According to rev-vdW-DF2//r2SCAN+rVV10, the removal of one surface atom as CBr(g) on diamond(100)-(2×1), with one H on each dimer atom, after replacing 1.0 H per nm² by Br (surface unit cell of 1.01 nm²) (remark: not checked against measurements; an upper bound) has a removal energy of the most easily removed site found, with surface species providing any ligands of 9.31 eV. According to DD-PBE0 on HSE06 geometries, a Cd–Mg defect pair (Cd_Ga–Mg_Ga) in wurtzite gallium(III) nitride (charge 0, spin 1, about Cs symmetry, nucleus: N with 3 Ga at 1.95 to 1.96 Å and 1 Cd at 2.21 Å, 3.61 Å from the atom with the most spin) has a ¹⁴N isotropic hyperfine coupling constant of 6.33 MHz, a ¹⁴N anisotropic hyperfine constant b (A∥ = a + 2b) of 9.45 MHz, a ¹⁴N NQCC of 2.53 MHz and a local spin population from Voronoi analysis of 0.403 electrons. According to rev-vdW-DF2 with HSE06 band edges, Y on Cd's site in Mg3CdTe4 (space group P-43m) (an ordered alloy, with the pure elements as reservoirs) (remark: not checked against measurements) has a midgap formation energy of -1.40 eV and a stable charge state q at midgap EF of 1 e. At the r2SCAN+rVV10 level, a surface O atom (bonded to Si, and to Mo of the adsorbate; 0.4 Å below the adsorbate-free surface's top heavy atom) beside reacted Mo(NMe2)4 (inserted into a surface Si-O bond) on amorphous SiO2 with 4.1 F per nm² (coverage 0.69 per nm²) (remark: one small patch, and a learned potential made the glass; the surface is metastable, as it has a lower form; other products may be lower) shows a bonded O–Si distance of 1.55 angstrom and a bond length between surface O and adsorbate Mo of 2.14 angstrom. At the r²SCAN level, brittle cleavage along a (111) sheet of Ga solutes occupying Si lattice sites in cobalt disilicide (space group No. 225) (fluorite prototype, 2.05 Ga/nm² or 1 per 4 primitive cells in the plane, uncharged cell, cleavage between planes with d = 1.53 Å, Si outermost on both fracture surfaces) (remark: not checked against measurements) shows a change in the work of rigid separation from the pure host value, per gallium atom of -0.41 eV, an ideal cleavage strength (rigid separation) of 28.8 GPa and a relative change in peak traction with respect to the pure crystal of -6.3 %. At the ωB97M-V with measured sublimation enthalpies level, the reaction Ni(tmeda)Cl2(g) + CH3CH2OH(g) → Ni(s) + tmeda(g) + CH3CHO(g) + 2 HCl(g) (tmeda: tetramethylethylenediamine) (remark: this method missed its lab check) shows a heat of reaction at 298 K (ΔH) of 1.91 eV. According to r2SCAN ΔSCF, the O atom (of those within 4 Å) whose 1s level changes most at an O vacancy holding two H (charge 0) in amorphous Ga-Zn-O with Ga:Zn = 1:5 (remark: not checked against measurements; a learned potential made the glass; most sites include a lasting rearrangement of the glass) has an O 1s BE shift vs. the defect-free film's O mean (average of 8 sites) of -0.34 eV, an O 1s core-level shift (CLS) from the mean O 1s BE of the defect-free film, minimum across 8 sites of -0.91 eV, an O 1s chemical shift with respect to the average O 1s binding energy in the defect-free film, highest of 8 sites of 0.62 eV, an O 1s ΔBE spread (1σ over 8 sites) of 0.55 eV, an average O 1s BE shift for the 3 sites with 1 Ga and 2 Zn nearest neighbors (vs. the O mean in the defect-free film) of -0.37 eV and an avg. ΔBE(O 1s) (3 sites bonded to 3 Zn, vs. mean O BE of the defect-free film) of -0.74 eV. According to RPBE on r2SCAN geometries, Pt on Mo's site in amorphous Mo2C (mean over sites) (remark: not checked against measurements; a learned potential made the glass; some hops differ from the host atom's; sites were chosen for an easy hop of the host's atom) has a binding energy with an adjacent molybdenum vacancy, positive when binding is favorable of 0.43 eV and an activation energy offset from molybdenum self-diffusion by vacancy hopping (migration energy difference minus vacancy binding energy) of -0.64 eV. According to r²SCAN, an In atom (with a share of the trapped electrons; neighbours O at 2.22, 2.26 and 2.29 Å; H at 2.09 Å; nearest metal Zn at 2.74 Å; 2.09 Å from the defect) at an O vacancy holding one H (charge -1; as H on metal; the missing O was bonded to 1 In, 1 Ga and 1 Zn; nearest metals Ga at 1.7 Å, In at 2.2 Å, Zn at 2.4 Å, Zn at 3.1 Å and Zn at 3.2 Å) in In-Ga-Zn oxide (amorphous, 1:1:2 metal atomic ratio) (remark: such values missed their lab check, which had only other elements; a learned potential made the glass; it may ionize in a larger cell; metals trap two of the electrons, and in HSE06 such forms are almost never as stable as charge +1; the sign means little, as η is near 1) has a quadrupole coupling constant C_Q of ¹¹⁵In of -209 MHz and a η (EFG) of 0.91. At the DD-RSH-CAM level, Sr incorporated on the Ge sublattice (Sr_Ge) in orthorhombic germanium monoselenide shows a minimum Sr–Se interatomic distance in charge state 0 of 3.00 angstrom and a Sr dopant offset from the lattice site at q = 0 of 0.53 angstrom. At the ωB97M-V/C-PCM//B3LYP-D4 level, Si-O bond cleavage in Si(CF3)(OH)2-OSiH3 by HF2⁻ in water (cluster model of a low-k film or silane monolayer) (3 additional explicit water molecules, 1 M etchant, associative mechanism) (remark: this method missed its lab check; the change with temperature is unreliable) shows a log10 of the per-bond transition state theory rate in s⁻¹ at 80 °C in 1 M etchant of 8.2. At the PBEsol ΔSCF on HSE06 geometries level, an O atom (bonded to 3 Ga at 1.82 to 1.98 Å; 4.4 Å from the defect's centre; 5.9 Å into the β-Ga2O3 from the interface) at an O vacancy with added 2 H (charge +4; 2.5 Å into the β-Ga2O3 from the interface) in a stack of β-phase Ga2O3(-201) with an amorphous Al2O3 overlayer (remark: atoms' shifts narrowly missed their lab check; one small model of the interface; the glass has partly ordered; includes a wider rearrangement of the stack; atoms move off their sites; the passivant doesn't stay bonded at the defect) shows a defect-induced shift in the O 1s binding energy of the same atom of 0.65 eV, an initial-state contribution to the O 1s core-level shift relative to the same atom without the defect of 0.71 eV and a final-state contribution to the O 1s core-level shift relative to the same atom without the defect of -0.06 eV. At the r²SCAN level, an H atom (neighbours Ga at 1.53 Å (which has 3 O); nearest O at 2.16 and 2.76 Å) at an O vacancy with one H 3.9 Å away (charge -1; as H on metal; the missing O was bonded to 3 Ga; the metals nearest to the vacant site are Ga at 1.3 Å, Ga at 1.5 Å, Zn at 1.8 Å, Zn at 3.2 Å and Zn at 3.3 Å) in amorphous Ga-Zn-O with Ga:Zn = 1:1 (remark: such values missed their lab check, which had only other elements; a learned potential made the glass; metals trap two of the electrons) shows a ²H NMR quadrupolar coupling parameter C_Q of 0.079 MHz and a η (EFG) of 0.03. According to rev-vdW-DF2, an ordered monolayer of the carboxylic acid C13H23F3O2 (R-COOH → RCOO* + ½ H2, R = 12,12,12-trifluorododecyl) on bare Cu(100) (3.94 molecules per nm², 1 per cell) (remark: this kind of calculation missed its lab check) has a z_max(molecules) − z_max(uncoated surface), excluding H atoms of 13.9 angstrom. At the r2SCAN+rVV10 level, a gain peak (mostly the rock of CH3 bonded to N; the 2nd highest in wavenumber of 3 such) in the infrared difference spectrum (after less before, reacting groups only, field normal to the surface, 20 cm-1 line width) of the step Ge-H* + Hf(NMe2)4 → Ge-Hf(NMe2)3* + HNMe2 on (2×1)-reconstructed Ge(100) surface with each dimer atom capped by a single H (1.3 nm² supercell) (remark: not checked against measurements; the product may have lower forms) shows a gain in integrated IR intensity per cell, taken as that of one line of matching height of 5.2 km/mol. At the r2SCAN+rVV10//rev-vdW-DF2 level, N2H4(ads) → NH2NH(ads) + H(ads) on Rh(211) at a Cl precoverage of 5.6 nm⁻² (1.07 nm² surface supercell) (remark: the same calculation in rev-vdW-DF2 missed its lab check on clean surfaces' barriers; the layer rearranges into a higher form than its reference, and a lower one may exist; the slab's lower magnetic state isn't used) shows a reaction barrier measured from the adsorbed reactant of 1.04 eV, a reverse activation energy relative to the separately adsorbed products of 0.92 eV and a transition-state energy relative to that on the clean surface, both referenced to the gas phase of 0.22 eV. At the transition-state theory with Eckart tunneling on CCSD(T)//ωB97X-D3(BJ) level, the vapor-phase conversion of B(CH3)3 and SiH3N(CH3)2 into B(CH3)2(N(CH3)2) and SiH3CH3 via exchange of ligands (remark: not checked against measurements) shows a common logarithm of the high-pressure limiting rate coefficient in cm³ molecule⁻¹ s⁻¹ at 100 °C of -29.4, a common logarithm of the high-pressure limiting rate coefficient in cm³ molecule⁻¹ s⁻¹ at 200 °C of -26.7, a common logarithm of the high-pressure limiting rate coefficient in cm³ molecule⁻¹ s⁻¹ at 300 °C of -24.9 and a common logarithm of the high-pressure limiting rate coefficient in cm³ molecule⁻¹ s⁻¹ at 400 °C of -23.6. According to DD-RSH-CAM, P incorporated on the Te sublattice (P_Te) in Bi3SbTe6 (space group No. 166) (ordered alloy, 6c site with 3 Bi nearest neighbors at an average distance of 3.07 Å) (remark: this method missed its lab check) has a max. stable charge state q of 0.00 e and a lowest stable charge state of -1 e. According to transition-state theory on r2SCAN+rVV10, the reaction Si-O + NH3 → Si-NH2 + H-O of one molecule with one Si-O bond in Hf2Si2O5N2 in the amorphous state (reacting bond Si–O, d = 1.61 Å, one site picked for a low TS, attacked Si: 3 O, 1 N neighbours, leaving O: 1 Si, 1 Hf neighbours at 166° to the bond) (remark: not checked against measurements; a learned potential made the glass; other bonds change too; the search is unsure in glasses with a metal; the highest of 2 saddles; the attacked bond doesn't fully break; a higher saddle may lie on the way; no tunnelling or back reaction) has a log10 per-bond rate (s⁻¹, equilibrated with 1 bar of gas, 400 °C) of 0.1 and a log10 per-bond rate (s⁻¹, equilibrated with 1 bar of gas, 900 °C) of 2.1. At the DD-r2SCAN level, a Ga–vacancy defect pair (Ga_Zn–Vac_Zn) in wurtzite zinc(II) oxide (space group No. 186) (lowest-energy configuration for each charge state) (remark: not checked against measurements) shows a (0/1+) thermodynamic transition level above the valence band edge of 0.93 eV, a pressure derivative of the (+1/0) level position above the valence-band maximum of -22 meV/GPa and a pressure coefficient of EC − ε(+1/0) of 38 meV/GPa. At the transition-state theory on PBEsol level, a single Rh adatom at a close-packed step of V(110) (remark: the same calculation in r2SCAN+rVV10 missed its lab check on barriers; the adatom is metastable, as it's lower once it enters or rearranges the surface; the prefactor is assumed, and may be tenfold off) shows an exchange-mediated step-descent rate per path, 25 °C of 600000 s⁻¹, an exchange-mediated step-descent rate per path, 100 °C of 1.2e+07 s⁻¹, an exchange-mediated step-descent rate per path, 250 °C of 3.6e+08 s⁻¹ and an exchange-mediated step-descent rate per path, 400 °C of 2.4e+09 s⁻¹. At the PBEsol on rescaled r2SCAN geometries level, the bound Br–vacancy pair, with the vacancy on the Al site, in AlIr (space group No. 221) (remark: not checked against measurements; the real crystal is probably full of vacancies, unlike this ideal one; the small cell strains the interstitial, raising its energy) shows a log₁₀ cv for 50% Br trapping at 100 °C (cv in vacancies per host atom) of -76.9, a log₁₀ cv for 50% Br trapping at 400 °C (cv in vacancies per host atom) of -42.5 and a log₁₀ cv for 50% Br trapping at 800 °C (cv in vacancies per host atom) of -26.5. At the r²SCAN level, H_i near the interfaces of the HfO2/SiO2/Si(110) stack (0.6 Å into Si from interface 1, upper Si(110)/SiO2 interface, 1 Si bonds at q = +1, 1 Si bonds at q = -1) (remark: one site in one model; a metastable level in HSE06; its depth differs with its charge; the same calculation in HSE06 missed its lab check) shows a thermodynamic transition level ε(0/-1) relative to the Si valence band maximum of 0.40 eV. According to HSE06, Ir incorporated on the Ti sublattice (Ir_Ti) in rutile (titania) (net magnetization 2 μB (q = +1), 1 μB (q = 0)) (remark: depends on the cell's size; such values missed their lab check) has an emission linewidth at 0 K for electron capture by the +1 charge state of 0.43 eV. At the HSE06 level, Mg incorporated on the Si sublattice adjacent to vanadium incorporated on the Si sublattice in 4H-carborundum (4H polytype, charge +1, spin 1, on the hexagonal site of Si and the quasi-cubic site of Si, about Cs symmetry, nucleus: C with 3 Si at 1.84 to 1.86 Å and 1 Mg at 2.13 Å, with the most spin, mean of 2 alike) shows a ¹³C isotropic hyperfine parameter a_iso of 18.8 MHz, an axial component b of the carbon-13 hyperfine tensor (A∥ = a + 2b) of 21.7 MHz, a local spin population from Voronoi analysis of 0.456 electrons, a local s-channel spin population (PAW-sphere projection) of 0.013 electrons and an integrated p spin density inside the atomic PAW sphere of 0.246 electrons. At the r2SCAN+rVV10 level, an F atom (bonded to Cl; accepting an H bond from N; one of 3 alike) of intact adsorbed ClF3 on dimerized Si(100) (2×1) fully covered by NH2/H pairs, one per dimer, with the NH2 groups in line along one side of the row (surface coverage 0.85 nm⁻²) (remark: at best metastable, as a reacted form is lower) shows a bonded F–Cl distance of 1.83 angstrom, a H···A contact length of the accepted hydrogen bond (D = N) of 2.13 angstrom and a height above the topmost non-hydrogen atom of the adsorbate-free surface of 0.0 angstrom. At the ωB97M-V/C-PCM//B3LYP-D4 level, the aqueous HF plus H3O⁺ etching step breaking the Si-O bond of Si(OH)3-OSi(CH3)3 (silylated oxide or low-k film cluster model) (reactants plus 3 explicit H2O, preformed etchant complex conc. 1 M, associative mechanism) (remark: this method missed its lab check) shows a G(reactant complex) − G(separated reactants) at 25 °C of 18.4 kJ/mol, a G_rel of the 1st TS (Si–F formation with 3-fold H transfer, 25 °C, separated reactants as reference) of 75.5 kJ/mol, a G(first intermediate, adduct) − G(separated reactants) at 25 °C of 27.2 kJ/mol, a Gibbs free energy change from the isolated reactants to the second transition state (hydrogen transfer) at 25 °C of 39.5 kJ/mol, a relative Gibbs energy of the adduct INT2 (25 °C, separated reactants as zero) of 25.4 kJ/mol and a Gibbs free energy of TS3 (H transfer) relative to the separated reactants at 25 °C of 32.5 kJ/mol. At the LAK on r2SCAN geometries level, an O atom (bonded to 2 In and 2 Zn; 3.09 Å from the defect) at an O vacancy (charge +2; the missing O was bonded to 1 In and 3 Zn; nearest metals Zn at 1.9 Å, Zn at 2.1 Å, In at 2.5 Å, Zn at 2.6 Å and Zn at 3.1 Å) in In-Ga-Zn oxide (amorphous, 2:1:3 metal atomic ratio) (remark: such values missed their lab check; a learned potential made the glass) shows a ¹⁷O C_Q of -1.48 MHz. According to r²SCAN, an O atom (bonded to 3 Ga; 3.39 Å from the defect) at interstitial H (charge +1; as a hydroxyl; nearest metals Ga at 2.4 Å, Zn at 2.5 Å, Ga at 3.0 Å, Ga at 3.1 Å and Ga at 3.2 Å) in amorphous Ga-Zn-O with Ga:Zn = 5:1 (remark: such values missed their lab check; a learned potential made the glass) has a ¹⁷O C_Q of 5.75 MHz and a η (EFG) of 0.36. According to PBEsol on HSE06 geometries, a Ti–vacancy defect pair (Ti_Hf–Vac_O) in ferroelectric orthorhombic hafnium dioxide (charge -2, spin 1, on the O site with 4 Hf at a mean 2.18 Å, about C1 symmetry, nucleus: Hf with 7 O at 2.05 to 2.23 Å, 3.5 Å from the atom with the most spin) (remark: hardly checked against measurements for such a metal; the electron may be partly the host's own; the isotropic part lacks core polarization) has a ¹⁷⁷Hf Fermi contact hyperfine interaction of 7.18 MHz and an axial part (A∥ − A_iso)/2 of the ¹⁷⁷Hf hyperfine tensor of -0.19 MHz. According to r2SCAN on HSE06 geometries, a C–H defect pair (C_B–H_i) in hexagonal boron nitride (at the measured lattice, charge +1, spin 1/2, about C3v symmetry, nucleus: N with 1 C at 1.43 Å and 2 B at 1.47 Å, 2.03 Å from the atom with the most spin, mean of 3 alike) (remark: this charge is never the stable one; in a test radical the isotropic part was over 25% off the all-electron value) has a ¹⁴N isotropic hyperfine coupling constant of 13.5 MHz and a ¹⁴N anisotropic hyperfine constant b (A∥ = a + 2b) of 8.41 MHz. At the r²SCAN level, an H atom (neighbours Zn at 1.73 Å (which has 4 O), Zn at 1.94 Å (4 O), In at 2.27 Å (5 O); nearest O at 2.54 and 2.55 Å) at interstitial H (charge -1; as H on metal; nearest metals Zn at 1.7 Å, Zn at 1.9 Å, In at 2.3 Å, Ga at 2.4 Å and Zn at 3.1 Å) in In-Ga-Zn oxide (amorphous, 5:1:3 metal atomic ratio) (remark: such values missed their lab check, which had only other elements; a learned potential made the glass; usually not the lowest form at this charge; the sign means little, as η is near 1) shows a ²H NMR quadrupolar coupling parameter C_Q of 0.027 MHz and a η (EFG) of 0.94.